Calculated properties

At the r2SCAN meta-GGA level, a free-standing 0.85 nm diameter [111] nanowire of NiAl (Pm-3m) (24 atoms per repeat, as Al12Ni12) shows an average change in bond distances from the unrelaxed bulk cut to the optimized geometry of -1.6 % and a maximum wire width measured from nucleus to nucleus of 6.9 Å.

At the transition-state theory on rev-vdW-DF2//r2SCAN+rVV10 level, the reaction N-[C3H7Cl2Si]* + MoCl5 → N-MoCl4* + [C3H7Cl2Si]Cl at a full inhibitor layer of trichloro(propyl)silane (bound by Si(nPr)Cl3 + H* → SiC3H7Cl2* + HCl; 2.6 per nm²) on amorphous Si3N4 with 4.3 NH2 and 4.3 NH per nm² (1.16 nm² cell, gas at 10 Pa) (remark: not checked against measurements; from a constrained structure, not a true saddle; its edge-sharing tetrahedra may be unusually reactive; one patch of a glass that a learned potential made; the final products' energy is unknown; the slab has a lower form; with estimated vibrations) shows a log10 of the net turnover frequency in s⁻¹ at 250 °C, neglecting competing reactions of -31.6, a log10 of the net turnover frequency in s⁻¹ at 400 °C, neglecting competing reactions of -25.0 and a log10 of the net turnover frequency in s⁻¹ at 550 °C, neglecting competing reactions of -20.8.

According to RPBE//r2SCAN+rVV10, the ligand transfer Cl* + H(Me2amd) → Me2amd* + HCl (Me2amd = N,N'-dimethylacetamidinate), which hands Me2amd to a top Cu atom (originally bonded to 4 Cl) on CuCl2(001) (1.67 nm² cell) (remark: not checked against measurements; a lower magnetic state may exist; a surface atom is also pulled from its site; its electronic state is in doubt) has an energy of the adsorbed products relative to the separated reactants, before desorption of 1.37 eV.

According to scalar-relativistic CCSD(T), a free pair of neutral beryllium and cobalt atoms (ΔE = E$_{pair}$ − ΣE_atom, lowest electronic state identified) (remark: not checked against measurements; less sure, as one determinant describes the pair poorly) has an interaction energy at a separation of 1.3 Å of 3.680 eV, an interaction energy at a separation of 1.4 Å of 2.161 eV and an interaction energy at a separation of 1.6 Å of 0.756 eV.

According to harmonic transition-state theory on r2SCAN+rVV10//rev-vdW-DF2, SiF$_3$I* dissociation to SiF$_2$I* + F* on Si-terminated PtSi(011) (cell axes ordered b < a < c) (remark: the same calculation in rev-vdW-DF2 missed its lab check on barriers; further bonds break past the saddle) has a log10 of the forward rate coefficient in s⁻¹ at 200 °C of 3.5, a log10 of the forward rate coefficient in s⁻¹ at 300 °C of 5.2, a log10 of the forward rate coefficient in s⁻¹ at 400 °C of 6.3, a log10(k$_{rev}$/s⁻¹) at 300 °C, per site at unit coverages of -6.8 and a base-10 logarithm of the reactive sticking coefficient at 300 °C of -7.9.

According to ωB97M-V//ωB97X-D3(BJ), the removal of one oxygen atom from an isolated Hf(O)H$_2$ molecule to leave HfH$_2$ (remark: not checked against measurements; spin-contaminated) has a BDE at 0 K of 7.79 eV.

According to rev-vdW-DF2, CH$_3$C(CH$_3$)NH* → CH$_3$C(CH$_3$)N* + H* on the Al-terminated Al$_3$Ta(110) surface (remark: not checked against measurements) has a reaction energy at infinite separation of the adsorbed species of -0.17 eV.

At the r2SCAN with a full core hole level, an O atom (neighbours Ga at 1.88 Å (which has 5 O), Zn at 1.91 Å (4 O), Ga at 2.00 Å (5 O), In at 2.19 Å (6 O)) in amorphous In-Ga-Zn-O (In:Ga:Zn = 1:3:2) (quenched sample no. 3, free of defects, convolved with a 1 eV broadening function, energies calibrated on the observed peak of ZnO) (remark: such values missed their lab check; a learned potential made the glass) shows a X-ray absorption onset E$_{onset}$ at the O K edge (0.25 Mb criterion) of 532.99 eV, a normalized first moment of the O K-edge XAS spectrum over 528–548 eV of 538.99 eV, a position of the 1st of 2 absorption peaks at the O K edge of 535.3 eV and an O K-edge photoabsorption peak location (no. 2 of 2) of 541.0 eV.

At the r2SCAN+rVV10//rev-vdW-DF2 level, the reaction Ru(s) + O2(g) → RuO2(s) (remark: not checked against measurements) shows a reaction energy (electronic) of -3.73 eV, a thermodynamic driving force as ΔG of reaction at 200 °C, each gas at 1 bar of -2.77 eV, a thermodynamic driving force as ΔG of reaction at 300 °C, each gas at 1 bar of -2.58 eV and a thermodynamic driving force as ΔG of reaction at 400 °C, each gas at 1 bar of -2.40 eV.

According to B2GP-PLYP-D3(BJ)//ωB97X-D3(BJ), the gas-phase ion-pair formation e⁻ + Si(allyl)Cl3 → Si(allyl)Cl2⁺ + Cl⁻ + e⁻ (remark: not checked against measurements) has a 0 K thermochemical limit for the reaction of 8.21 eV.

According to ωB97X-D3(BJ), gaseous TaEt (name: ethyltantalum) has a Hirshfeld atomic charge of Ta of 0.14 e, a Hirshfeld charge of the ethyl ligand of -0.15 e, a Hirshfeld atomic spin population of tantalum of 1.94 and an ethyl ligand spin population from Hirshfeld analysis of 0.06.

At the rev-vdW-DF2 level, MoF6 adsorbed on Si-terminated hexagonal MoSi2(10-11) (remark: this method missed its lab check; the surface itself rearranges) shows an adsorption energy E$_{ads}$ (negative = bound) of -1.83 eV and a formation energy relative to Mo(s), HF(g) and H$_2$(g) of -3.26 eV.

According to r2SCAN+rVV10, a vacuum-separated Hf$_{0.5}$Zr$_{0.5}$O$_2$ (010) slab containing 8 cation planes and constructed from the nonpolar orthorhombic structure (space group Pbcn) (pristine surface, alternating planes of hafnium and zirconium, indexed using lattice parameters 4.9, 5.7 and 5.2 Å) (remark: the same calculation in HSE06 missed its lab check; the k-mesh can miss a band edge) has an ionisation energy from the bulk band edge (face with the higher vacuum level) of 8.09 eV and a bulk-based ionization potential (IP) of the surface with lower E$_{vac}$ of 7.61 eV.

According to HSE06-D3(BJ)//r2SCAN+rVV10, the reaction C3H9Si* + H2O → C3H10OSi + H* at a full inhibitor layer of (dimethylamino)trimethylsilane (bound by SiMe3(NMe2) + H* → SiC3H9* + C2H7N; 3.4 per nm²) on amorphous TiO$_2$ film surface with an areal OH density of 4.1/nm² (1.46 nm² of surface per supercell) (remark: r2SCAN+rVV10 missed its lab check on layers' densities and losses; one patch of a glass that a learned potential made) has an activation energy from the adsorbed state of 1.28 eV, an E$_{TS}$ relative to the separated reactants of 0.90 eV, a ΔE$_{rxn}$ (separated reactants → adsorbed products) of -0.28 eV, a net reaction energy with reactants and products at infinite separation of 0.84 eV and an energy required to desorb the gaseous product of 1.12 eV.

At the r2SCAN meta-GGA level, substitutional P on the Al site (P$_{Al}$) in alpha-alumina (q = -2, P displaced from the lattice site after relaxation) shows a d(P–O) for the 3 closest O neighboring P or its starting site of 1.93 Å, a k$_{stretch}$(P–O) for the 3 nearest O neighbouring P or its starting site of 2.5 eV/Å², a d(P–O) for the 4th–6th nearest O atoms among those neighbouring P or its original site of 2.82 Å and a stretching constant k(P–O) for the 4th–6th nearest O among atoms neighboring P or its starting site of 1.4 eV/Å².

At the r2SCAN meta-GGA level, hexagonal zirconium diboride (#191) (AlB$_2$-type, (10$\bar{1}$0)[0001] shear, other stress components relaxed) shows a minimum acoustic wave modulus ρv_min² (24.5% shear strain) of 70.0 GPa.

At the HSE06 hybrid DFT level, an O vacancy near the interface of amorphous Al2O3 on amorphous InGa3Zn2O8 (2.3 Å into the amorphous InGa3Zn2O8 from interface 2, total charge +2, reaction: H in the O vacancy + H on a nearby anion → the vacancy + H2) (remark: one path at one site in one model; the H2 is bound to the site; may include a change elsewhere in the stack; the end is hardly a minimum; the reactants have a lower arrangement; not checked against measurements) shows an energy difference between final and initial states, E$_f$ − E$_i$ of 1.49 eV.

According to rev-vdW-DF2, an adlayer of atomic Br on Si-terminated tetragonal WSi2(112) (1.24 nm² cell) (remark: not checked against measurements; the surface itself rearranges; may be far too high, as forms that rebuild the surface were set aside) has an integral formation energy per adsorbate at 10.5 nm⁻², referred to gaseous Br$_2$ of -1.20 eV.

According to r2SCAN ΔSCF on r2SCAN+rVV10 geometries, an N atom (bonded to 2 C and Ta; N-C 1.44 to 1.46 Å, N-Ta 2.05 Å) of intact adsorbed Ta(NMe2)5 on TiN(100) (clean surface) (0.86 nm⁻² coverage) (remark: not checked against measurements) has an initial-state part of the N 1s shift (relative to N bonded to 2 C and Ta in gaseous Ta(NMe2)5, 1.45, 1.45 and 2.04 Å from its heavy neighbours, after adding the adsorbate-free surface's work function) of 0.56 eV.

At the HSE06 (partly with r2SCAN force constants) + T-matrix level, V on Sn's site in rutile SnO2 (P42/mnm) (charge +1) (remark: not checked against measurements; the defect's scattering is probably a little low; a weak resonance can come from the cell's size; the change in the bonds probably reaches beyond the atoms calculated; rough, as an atom is too loosely held to be harmonic) shows a phonon-scattering resonance frequency f$_{res}$ of 0.83 THz.

At the scalar-relativistic CCSD(T) level, a free pair of neutral nickel and platinum atoms (ΔE = E$_{pair}$ − ΣE_atom, lowest electronic state identified) (remark: not checked against measurements) shows an interaction energy at a separation of 0.9 Å of 255.2 eV.

According to ωB97X-D3(BJ), gaseous MoO(NH2)2⁺ (doublet, cation of: diamidooxomolybdenum) has a distance between Mo and O of 1.630 Å, a Mo–N interatomic distance (central atom to ligand) of 1.884 Å, a ∠N–Mo–N of 126 degrees and a N–Mo–O angle of 117 degrees.

According to LC-ωPBE-D3(BJ)/SMD//B3LYP-D4, the wet chemical oxidation of the Si-Si bond of SiH$_2$(OH)-Si(OH)$_3$ (Si cluster model) with aqueous H$_2$O$_2$ (alternative path (not the lowest found) via multi-step oxidation, 3 extra explicit waters, 1 M etchant) (remark: this method missed its lab check) has a Gibbs free energy barrier at 25 °C (largest rise from the reactants or any preceding minimum) of 107.9 kJ mol⁻¹.

At the harmonic transition-state theory on optB88-vdW//rev-vdW-DF2 level, the surface reaction cyclo[C(CH)CCCHCH]* → CHC(C)CHCHC* on a NiSi$_2$(111) surface terminated by Si (remark: the same calculation in rev-vdW-DF2 missed its lab check on barriers; the saddle has no imaginary mode on a rigid slab) shows a log10 of the forward rate coefficient in s⁻¹ at 200 °C of -4.7, a log10 of the forward rate coefficient in s⁻¹ at 300 °C of -1.5 and a log10 of the forward rate coefficient in s⁻¹ at 400 °C of 0.7.

According to optB88-vdW//rev-vdW-DF2, the reaction Ir(cod)* + O* → Ir* + cyclo[CH(O)CH2CH2CHCHCH2CH2CH]* on Ir(211) (cod: 1,5-cyclooctadiene) (remark: this method puts whole depositions too far uphill) has a reaction energy at infinite separation of the adsorbed species of 1.08 eV.

According to r2SCAN with half a core hole, an O atom (neighbours In at 2.13 Å (which has 5 O), Ga at 2.16 Å (5 O), In at 2.22 Å (5 O), In at 2.27 Å (5 O)) in amorphous In-Ga-Zn-O (In:Ga:Zn = 3:1:1) (quenched sample no. 2, free of defects, convolved with a 1 eV broadening function, energies calibrated on the observed peak of ZnO) (remark: such values missed their lab check; a learned potential made the glass) has a X-ray absorption onset E$_{onset}$ at the O K edge (0.25 Mb criterion) of 531.22 eV, a normalized first moment of the O K-edge XAS spectrum over 528–548 eV of 538.23 eV, a position of the 1st of 3 absorption peaks at the O K edge of 533.3 eV, an O K-edge photoabsorption peak location (no. 2 of 3) of 536.3 eV and a hν at O K-edge XAS peak 3 of 3 of 539.7 eV.

At the rev-vdW-DF2 level, Al(CH$_2$CHCH$_2$)I(ads) → Al(CH$_2$CHCH$_2$)(ads) + I(ads) on IrAl(110) with mixed Al/Ir termination (remark: this method missed its lab check; DFT didn't follow the whole path) shows a forward activation barrier from the adsorbed reactant of 0.61 eV.

According to PBE0-D3(BJ)//ωB97X-D3(BJ), the gas-phase dissociation Rh(hfac)(CO)2 → Rh(CO)2 + hfac (hfac: hexafluoroacetylacetonato) (remark: not checked against measurements) has a BDE at 0 K of 4.33 eV.

According to HISS, a peroxide defect formed by hole self-trapping (charge state +2) in amorphous In-Ga-Zn-O (In:Ga:Zn = 1:1:4) (located within a few Å of an O atom contributing to the VBM, whose bonds to Zn were originally 1.87, 1.94 and 1.96 Å long) (remark: a learned potential made the glass; not checked against measurements, and a related check on crystals missed; one site in one model) has an E$_c$ − ε(0/2+) of 1.70 eV and an ε(0/2+) − E$_v$ of 1.60 eV.

At the PBEsol ΔSCF on r2SCAN+rVV10 geometries level, a C atom (bonded to 3 H and In; one of 2 alike) of intact adsorbed InMe3 on bare Mo(110) (coverage 0.89 per nm²) (remark: its lab check passed, but had no case like this; partly dissociated, with a bond stretched by over 18%; at best metastable, as a reacted form is lower) shows a binding energy of the C 1s photoemission line (zero at the Fermi level, calibrated using one measured line) of 283.06 eV.

At the r2SCAN meta-GGA level, interstitial Cl in CuAu-ordered GaAlAs2 (P-4m2) (an ordered alloy) shows a d$_{NN}$(Cl–Al) at q = +1 of 2.20 Å and a d$_{NN}$(Cl–Al) at q = -1 of 2.30 Å.

According to ωB97M-V//r2SCAN+rVV10, HfCp2Me2 adsorbed on amorphous SiO2 with 2.1 OSiMe3 and 2.1 OH per nm² (0.69 intact molecules per nm²) (remark: not checked against measurements; one small patch, and a learned potential made the glass; the surface is metastable, as it has a lower form) has an adsorption energy (negative if bound) of -0.96 eV.